Computed values

Compound  Space group  Method  Result
CuScOTe  P4/nmm  r²SCAN  average Bader charge of Cu 0.23 e; average Bader charge of Sc 1.99 e; average Bader charge of O -1.37 e; average Bader charge of Te -0.84 e
ordered Hf₀.₇₅Zr₀.₂₅Pt₃  P4/mmm  r²SCAN  imaginary part of the interband dielectric function at 3 eV 31; imaginary part of the interband dielectric function at 5 eV 10